DFT results

Calculations on a Ga atom (bonded to 4 O at 1.83 to 1.88 Å) in low-density amorphous structure of InGaZnO$_{4}$ at 4.75 grams per cubic centimetre (defect-free, quenched sample 5) with HSE06 on r2SCAN geometries (remark: such values missed their lab check; a learned potential made the glass) yield a gallium-71 quadrupolar coupling C_Q of -21.4 MHz.